Computed values

- Nb2Ru6B [Fm-3m, no. 225]: DFT-r2SCAN formation energy -0.33 eV/atom
- SrO4I2 [Ccce, no. 68]: DFT (LDA) calculated band gap 0.92 eV
- PbCdBr2I2 [C2/m], +3.38% shear strain between [010] and [001]: DFT (LDA) (remark: without LO-TO splitting) highest zone-center phonon 142 cm-1
- SrMg2Hf2O7 [I4/mmm]: DFT-PBEsol (remark: doubtful: two programs disagree under PBEsol) formation energy -3.16 eV/atom
- HfV2Al4 [I4/mmm]: HSE03+SOC (remark: without LO-TO splitting) highest zone-center phonon 417 cm-1
- CrHfAs2 [P-3m1], +1% biaxial strain in the (0001) plane: DFT-r2SCAN magnetic moment 0.00 μB/atom
- BaMgO2 [P4/nmm, no. 129]: DFT-PBEsol electron effective mass 0.51 m_e
- SnGe7As8Se8 [P2, no. 3]: DFT (LDA) energy of mixing from GeAsSe and SnAsSe in the Pnna structure 3.085 meV/atom
- LaYIn2S6 [Pmn21]: DFT-PBEsol hole mass (harmonic mean over directions) 0.544 m_e, highest zone-centre vibration of the computed cell 319.5 cm⁻¹
- KRbCdZn2Se4 [Cm]: AM05 electron effective mass 0.19 m_e
- CuAgGeS2Te [Cm]: DFT-r2SCAN (remark: without LO-TO splitting) highest zone-center phonon 379 cm-1
- Y3PTe2 [P-3m1, no. 164]: DFT-r2SCAN resistivity times mean free path, ρλ (along c) 22.04 10⁻¹⁶ Ω m²
- Lu5TlWO12 [P1, no. 1]: DFT-PBEsol elastic Debye temperature 367.9 K
- HfTaW [Imma, no. 74]: DFT-r2SCAN lattice constant a 5.350 Å, lattice constant b 5.554 Å, lattice constant c 7.654 Å, density 15.87 g/cm³, mean distance to the nearest neighbour 2.850 Å
- BaLa2Au [P4mm, no. 99]: DFT-HSE06 bulk modulus 26 GPa
- WMn2Pt [P4/mmm, no. 123]: DFT (LDA) volume 12.6 Å³/atom